Simulation summary

[r2SCAN+rVV10] bare β-Ga2O3(010), surface O atom (bonded to Ga, and to Hf of the adsorbate; 0.8 Å above the adsorbate-free surface's top heavy atom) beside the adsorbed product of the step Hf(NMe2)4 → Hf(NMe2)3* + NMe2*, coverage 0.73 per nm² (remark: the surface is metastable, as it has a lower form; the product may have lower forms): d_O-Ga = 1.84 Å, bond length between surface O and adsorbate Hf = 1.89 Å